Simulation summary

crystal; case; functional; remark; result
adsorbate-free Mo(110); "C atom (bonded to H and 2 C, and to Mo of the surface; C-C 1.43 to 1.45 Å, C-surface Mo 2.58 Å) of intact adsorbed aniline, coverage 0.89 per nm²"; PBEsol ΔSCF on r2SCAN+rVV10 geometries; not checked against measurements; C 1s BE shift from C coordinated to H and 2 C in gaseous aniline (bonds to heavy atoms 1.39 and 1.39 Å), aligned to the vacuum level by adding the WF of the adsorbate-free surface -0.68 eV
dried amorphous SiO₂ substrate with exposed, strained silicon sites and 1.4 × 10¹⁴ free OH groups per cm²; "C atom (bonded to H and 2 C; one of 5 alike) of intact adsorbed benzaldehyde, coverage 0.69 per nm²"; PBEsol ΔSCF on r2SCAN+rVV10 geometries; "not checked against measurements; one small patch, and a learned potential made the glass; the surface is metastable, as it has a lower form; at best metastable, as a reacted form is lower; less sure, as electrons probably drifted into a level that the hole pulls down"; core-level C 1s binding-energy shift (relative to C bonded to H and 2 C in gaseous benzaldehyde, 1.39 and 1.39 Å from its heavy neighbours) 0.38 eV
hydroxylated monoclinic ZrO2(-111), with 4.5 bridging OH per nm²; "C atom (in C4H9S; bonded to 2 H, C and S) of reacted BuSH (split into C4H9S (on Zr) and H (on O)), coverage 0.75 per nm²"; PBEsol ΔSCF on r2SCAN+rVV10 geometries; "not checked against measurements; other products may be lower"; core-level C 1s binding-energy shift (relative to C bonded to 2 H, C and S in gaseous BuSH) -1.94 eV
Ru(0001), with a quarter layer of O in hcp hollows (2×2); "C atom (bonded to 2 H, N and C; C-N 1.46 Å, C-C 1.51 Å; one of 2 alike) of intact adsorbed NEt3, coverage 0.99 per nm²"; RPBE ΔSCF on r2SCAN+rVV10 geometries; not checked against measurements; core-level C 1s binding-energy shift (relative to C bonded to 2 H, N and C in gaseous NEt3, after adding the adsorbate-free surface's work function) -0.55 eV
bare α-Al2O3(0001); "C atom (bonded to 3 H and N; one of 4 alike) of intact adsorbed Zr(NEtMe)4, coverage 0.73 per nm²"; r2SCAN ΔSCF on r2SCAN+rVV10 geometries; not checked against measurements; "C 1s core-electron binding energy shift ΔCEBE relative to C with 3 H and N as bonded neighbours in Zr(NEtMe)4 vapour -0.23 eV; initial-state part of the C 1s shift (relative to C bonded to 3 H and N in gaseous Zr(NEtMe)4) 0.63 eV; final-state (screening) part of the C 1s shift (relative to C bonded to 3 H and N in gaseous Zr(NEtMe)4) -0.86 eV"
non-crystalline HfO₂ carrying 6.7 OH per nm² of surface; "C atom (bonded to 3 H and N; one of 6 alike) of intact adsorbed ZrCp(NMe2)3, coverage 0.84 per nm²"; r2SCAN ΔSCF on r2SCAN+rVV10 geometries; "not checked against measurements; one small patch, and a learned potential made the glass; a bond of the surface opens"; "C 1s binding energy shift with respect to C bound to 3 H and one N in gas-phase CpZr(NMe2)3 -0.93 eV; initial-state part of the C 1s shift (relative to C bonded to 3 H and N in gaseous ZrCp(NMe2)3) -0.16 eV; final-state (screening) part of the C 1s shift (relative to C bonded to 3 H and N in gaseous ZrCp(NMe2)3) -0.77 eV"
β-Si3N4(0001) with 6.0 NH2 and 6.0 NH per nm²; "C atom (in C8H10O2Ru; bonded to 2 H, C and Ru; one of 2 alike) of the adsorbed product of the step Ru(dmbd)(CO)3 → Ru(dmbd)(CO)2* + CO (dmbd = 2,3-dimethylbutadiene), coverage 0.67 per nm²"; HSE06 ΔSCF on r2SCAN+rVV10 geometries; "not checked against measurements; the product may have lower forms"; core-level C 1s binding-energy shift (relative to C bonded to 2 H, C and Ru in gaseous Ru(dmbd)(CO)3) -2.08 eV
bare RuAl(110); "C atom (bonded to H, 2 C and Ru, and to Ru of the surface; one of 2 alike) of intact adsorbed RuCp2, coverage 1.00 per nm²"; RPBE ΔSCF on r2SCAN+rVV10 geometries; "not checked against measurements; at best metastable, as a reacted form is lower"; C 1s core-electron binding energy shift (ΔCEBE) from C attached to H, 2 C and Ru in an isolated RuCp2 molecule after adding the work function of the surface without adsorbate -0.57 eV
2×1-reconstructed Si(100) slab with both atoms of every dimer singly Cl-terminated; "C atom (in C4H10Ga; bonded to 2 H, C and Ga; one of 2 alike) of reacted GaEt3 (split into C4H10ClGa (with Cl from the slab, with no bond to the surface) and C2H5 (on Si)), coverage 0.85 per nm²"; HSE06 ΔSCF on r2SCAN+rVV10 geometries; "not checked against measurements; other products may be lower"; core-level C 1s binding-energy shift (relative to C bonded to 2 H, C and Ga in gaseous GaEt3) -0.64 eV
adsorbate-free Ir(111); C atom (bonded to H, O and 2 C) of intact adsorbed AlMe2(OiPr), coverage 0.98 per nm²; PBEsol ΔSCF on r2SCAN+rVV10 geometries; "not checked against measurements; partly dissociated, with a bond stretched by over 18%"; core-level C 1s binding-energy shift (relative to C bonded to H, O and 2 C in gaseous AlMe2(OiPr), after adding the adsorbate-free surface's work function) -0.65 eV
non-crystalline InGaZnO₄ carrying 6.9 OH per nm² of surface; "C atom (in C6H18N3Ti; bonded to 3 H and N; one of 6 alike) of the adsorbed product of the step O-H* + Ti(NMe2)4 → O-Ti(NMe2)3* + HNMe2, coverage 0.86 per nm²"; PBEsol ΔSCF on r2SCAN+rVV10 geometries; "not checked against measurements; one small patch, and a learned potential made the glass; the surface is metastable, as it has a lower form; the product may have lower forms"; C 1s binding energy shift relative to C bonded to 3 H and N in gas-phase TDMAT -0.69 eV